DFT results

crystal; symmetry; system; theory; remark; result
one Zn atom on free-standing monolayer 1H-WS2 with O in place of one S of the upper face; -; -; rev-vdW-DF2 on r2SCAN+rVV10 geometries; not checked against measurements; "energy barrier for penetration through the sheet from above, measured from the landing site 6.66 eV; activation energy for passing through the sheet from below, starting from the landing site 6.57 eV"
bare Ru(0001); -; "reaction IMe → C5H7N2* + H* (by C-H scission; IMe = 1,3-dimethylimidazol-2-ylidene), 1.01 nm² cell, gas at 10 Pa"; transition-state theory on optB88-vdW//r2SCAN+rVV10; "r2SCAN+rVV10 missed its lab check on sticking probabilities; assumes that the H is carried off"; "log10 of the net turnover frequency in s⁻¹ at 150 °C, neglecting competing reactions 4.4; log10 of the net turnover frequency in s⁻¹ at 250 °C, neglecting competing reactions 4.4; log10 of the net turnover frequency in s⁻¹ at 350 °C, neglecting competing reactions 4.3; log10 of the net turnover frequency in s⁻¹ at 450 °C, neglecting competing reactions 4.3"
V_O near the Si4O5N2/Si(001) interface; -; 0.3 Å into the amorphous Si4O5N2 from interface 1, total charge +1, reaction: Si-H-Si → Si-Si + H on a nearby anion; HSE06 hybrid DFT; "one path at one site in one model; an end point may not be fully relaxed; more than one step, with one saddle converged; the products have a lower arrangement; not checked against measurements"; reverse barrier 0.52 eV
interstitial C at the asymmetric 35.4° grain boundary (1 -4 1)/(-11 -4 5) (Σ27) in fcc Cu; -; site ranked 47 of 65 from the most stable by a learned potential, 1.23 solute atoms per nm²; LAK + Landauer transport; the same calculation in r2SCAN missed its lab check on pure metals' clean boundaries; "additional specific resistance due to the solute 0.114 fΩ m²; area-normalized resistance 0.285 fΩ m²; mean electron reflection probability 24.3 %; Landauer–Büttiker conductance per unit area 0.8541 ×10¹⁵ S/m²"
amorphous InGaZnO4 of low density (5.53 g/cm³); -; O atom (bonded to 1 In, 1 Ga and 1 Zn at 1.81 to 2.13 Å), defect-free, quenched sample 4; LAK on r2SCAN geometries; "such values missed their lab check; a learned potential made the glass; the sign means little, as η is near 1"; ¹⁷O quadrupolar coupling constant C_Q 2.32 MHz
the gas-phase dissociation W(vinyl)F5 → W(vinyl)F4 + F; -; -; PBE0-D3(BJ)//ωB97X-D3(BJ); not checked against measurements; BDE at 0 K 4.09 eV
an isolated pair of neutral K and W atoms; -; lowest electronic state found, head-on collision, by centre-of-mass energy; scalar-relativistic PBE0; "not checked against measurements; lacks spin-orbit coupling, which matters here"; "closest-approach distance at 1 eV 2.227 Å; closest-approach distance at 3 eV 1.981 Å; closest-approach distance at 10 eV 1.664 Å; closest-approach distance at 30 eV 1.383 Å; closest-approach distance at 100 eV 1.085 Å"
gas-phase reaction NbF5(PMe3) → NbF5 + PMe3; -; -; a collision-limit estimate on r2SCAN-D4//PBE0-D3(BJ); not checked against measurements; "log10 of an upper bound on the high-pressure rate constant in s⁻¹ at 200 °C 5.3; log10 of an upper bound on the high-pressure rate constant in s⁻¹ at 300 °C 7.4; log10 of an upper bound on the high-pressure rate constant in s⁻¹ at 400 °C 8.8"
Cu2O(100) with 5.6 bridging OH/nm² (model of native copper oxide); -; "reaction O-H* + MoCl5 → O-MoCl4* + HCl at a full inhibitor layer of (dimethylamino)trimethylsilane (bound by SiMe3(NMe2) + H* → SiC3H9* + C2H7N; 2.8 per nm²), lateral cell area 1.43 nm², under 10 Pa of gas"; transition-state theory on r2SCAN+rVV10; "not checked against measurements; an unconfirmed saddle; its electronic state is in doubt; the adsorbed precursor is ionized, so this holds only at about one per cell; with estimated vibrations"; "activation energy for reaction out of the adsorbed state from the Arrhenius equation at 400 °C 1.92 eV; log10 of the attempt frequency for reaction from the adsorbed state in s⁻¹ at 400 °C 12.7; log10 of the forward rate constant from the adsorbed state (s⁻¹) at 400 °C -1.7"
surface reaction CHCHCHCHCH_ads → CHCHCCHCH_ads + H_ads on single-crystal Mo(110); -; -; harmonic transition-state theory on r2SCAN+rVV10//rev-vdW-DF2; the same calculation in rev-vdW-DF2 missed its lab check on barriers; "log10 of the forward rate constant in s⁻¹ at 200 °C 10.7; log10 of the forward rate constant in s⁻¹ at 300 °C 11.2; log10 of the forward rate constant in s⁻¹ at 400 °C 11.6; log10 of the reverse rate coefficient in s⁻¹ per surface site at 300 °C, for unit coverages of the reacting species 5.0"
gas-phase dissociative ionization e⁻ + Bi(OMe) → Bi + OCH3⁺ (rearranged) + 2 e⁻; -; -; ωB97M-V//ωB97X-D3(BJ); not checked against measurements; thermochemical onset at 0 K 9.34 eV
wurtzite AlN; P63mc; N on Al's site, charge +1, spin 1/2, about Cs symmetry, nucleus: Al with 4 N at 1.86 to 2.11 Å, 3.12 Å from the atom with the most spin; PBEsol on HSE06 geometries; the isotropic part lacks core polarization; "²⁷Al Fermi contact coupling A_iso 29.1 MHz; ²⁷Al dipolar hyperfine coupling b (A∥ = a_iso + 2b) 3.30 MHz"
β-Si3N4(0001) with 6.0 OH and 6.0 NH per nm²; -; "reaction O-H* + MoCl5 → O-MoCl4* + HCl at a full inhibitor layer of (dimethylamino)trimethylsilane (bound by SiMe3(NMe2) + H* → SiC3H9* + C2H7N; 2.0 per nm²), 1.50 nm² cell, gas at 10 Pa"; transition-state theory on r2SCAN+rVV10; "not checked against measurements; from a constrained structure, not a true saddle; the slab has a lower form; with estimated vibrations"; "log10 of the net turnover frequency in s⁻¹ at 250 °C, neglecting competing reactions -13.8; log10 of the net turnover frequency in s⁻¹ at 400 °C, neglecting competing reactions -10.8; log10 of the net turnover frequency in s⁻¹ at 550 °C, neglecting competing reactions -8.9"
cleavage by aqueous H3PO4 of the Ta–N bond in a TaO(OH)2-NHTaO(OH)2 cluster modeling the oxidized surface of tantalum nitride; -; 1 M etchant, 3 more waters treated explicitly, bond from the metal to the incoming group forms first; ωB97M-V/SMD//B3LYP-D4; "this method missed its lab check; the change with temperature is unreliable; the metal has fewer neighbors than in many solids, so may react far more easily than its film; the metal may hold too few waters; ωB97M-V's barriers on metals are below measured ones; forms with a further bridge, which can be much lower, were left out"; "activation free energy at 80 °C (largest rise from the reactants or any earlier minimum, on or off the pathway) 69.5 kJ/mol; base-10 logarithm of the per-bond Eyring rate in s⁻¹ at 80 °C and an etchant concentration of 1 mol L⁻¹ 2.6; activation free energy at 160 °C (largest rise from the reactants or any earlier minimum, on or off the pathway) 69.4 kJ/mol; base-10 logarithm of the per-bond Eyring rate in s⁻¹ at 160 °C and an etchant concentration of 1 mol L⁻¹ 4.6"
MeOH adsorbed on Si(100)-(2×1), with one H on each dimer atom; -; molecularly adsorbed at 0.85 per nm²; r2SCAN+rVV10; -; "surface preparation energy (distortion to the adsorption geometry) 0.01 eV; distortion energy of the adsorbate, E_dist,ads 0.00 eV; interaction energy between the distorted adsorbate and distorted surface -0.30 eV; adsorption energy contribution from nonlocal vdW correlation -0.16 eV; ΔZPE of adsorption 0.02 eV; highest adsorbate harmonic frequency 3784 cm^-1"
amorphous indium gallium zinc oxide with an atomic ratio of In:Ga:Zn = 1:3:6; -; "O atom (bonded to 1 Ga and 2 Zn; 2.52 Å from the defect) at interstitial H (charge -1; as H on metal; nearest metals Zn at 1.6 Å, Zn at 1.7 Å, Ga at 2.3 Å, Zn at 2.9 Å and Zn at 3.0 Å)"; HSE06 on r2SCAN geometries; "such values missed their lab check; a learned potential made the glass; usually not the lowest form at this charge"; ¹⁷O quadrupolar coupling constant C_Q 5.24 MHz